Simulation summary

bilayer of α-In2Se3-type Ga2Te3 (fourfold side down) in AbBcA AbBcA stacking, stacking notation starts at the bottom, capitals mark anions by DFT (LDA) (remark: not checked against measurements; rough, as the gap is nearly or fully closed; a layer's own planes slip at some shifts, so it may keep its form only by symmetry) => energy relative to AbBcA BcCaB stacking 129.65 meV per unit cell, interlayer spacing between the facing atomic planes 4.061 Å, electrostatic potential step (vacuum above minus below) -869.7 mV